DFT results

Co (space group P63/mmc), cleavage through a sheet of Sn on Co sites in the (0001) plane, 4.78 Sn per nm² or 1 per 4 primitive cells of the plane, neutral cell, cut between atomic planes 1.98 Å apart / r²SCAN on rescaled PBEsol geometries (remark: the same calculation in PBEsol missed its lab check) / change in relaxed cleavage energy per tin atom (energy of segregation from the crystal to the cleaved surface, negative means embrittlement) -2.36 eV / relative change in relaxed work of separation with respect to the pure crystal -40.9 %